PBEsol+DMFT predicts that a Mo dopant on a Sn site in rock-salt SeSn (Fm-3m) (site fraction 1/16) has a largest screened d-shell local moment in the paramagnetic phase of 3.073 μB and a maximum instantaneous local moment of a d shell of 3.286 μB. PBEsol+DMFT gives a Lu dopant on a Sn site in MnSn2 (I4/mcm) (site fraction 1/16) a largest screened d-shell local moment in the paramagnetic phase of 3.223 μB and a maximum instantaneous local moment of a d shell of 3.441 μB. PBEsol+DMFT predicts that a Mn dopant on an As site in AsCu3S4 (I-42m) (site fraction 1/5) has a largest screened d-shell local moment in the paramagnetic phase of 3.730 μB and a maximum instantaneous local moment of a d shell of 3.903 μB. PBEsol+DMFT gives GeTaTi2 (P4/mmm) a largest screened d-shell local moment in the paramagnetic phase of 0.113 μB, a maximum instantaneous local moment of a d shell of 1.624 μB and a mass enhancement factor of 1.108. PBEsol+DMFT predicts that the (110) facet of Co2MnTa (Fm-3m) (8.3 Å thick layer) has a largest screened d-shell local moment in the paramagnetic phase of 3.753 μB and a maximum instantaneous local moment of a d shell of 3.873 μB. PBEsol+DMFT gives a neutral Mn vacancy defect in AlCr3Mn2S8 (R-3m) (28 atoms per supercell) a largest screened d-shell local moment in the paramagnetic phase of 4.667 μB and a maximum instantaneous local moment of a d shell of 4.706 μB. PBEsol+DMFT predicts that rhombohedral perovskite CuLaO3 has a largest screened d-shell local moment in the paramagnetic phase of 0.104 μB and a maximum instantaneous local moment of a d shell of 0.941 μB. PBEsol+DMFT predicts that a neutral Sr vacancy defect in B2Co3Sr (P6/mmm) (36 atoms per supercell) has a largest screened d-shell local moment in the paramagnetic phase of 0.195 μB and a maximum instantaneous local moment of a d shell of 1.388 μB. PBEsol+DMFT gives the (11-20) facet of F6SrVZn (P312) (10.8 Å thick layer) a largest screened d-shell local moment in the paramagnetic phase of 2.991 μB and a maximum instantaneous local moment of a d shell of 3.019 μB. PBEsol+DMFT predicts that a Ga dopant on a Ru site in O2Ru (Pa-3) (site fraction 1/8) has a largest screened d-shell local moment in the paramagnetic phase of 1.304 μB and a maximum instantaneous local moment of a d shell of 2.036 μB. PBEsol+DMFT predicts that a Mn dopant on a Fe site in full-Heusler Co2FeGa (site fraction 1/8) has a largest screened d-shell local moment in the paramagnetic phase of 3.445 μB and a maximum instantaneous local moment of a d shell of 3.627 μB. PBEsol+DMFT gives cubic perovskite Cl3MnRb a largest screened d-shell local moment in the paramagnetic phase of 4.832 μB and a maximum instantaneous local moment of a d shell of 4.849 μB.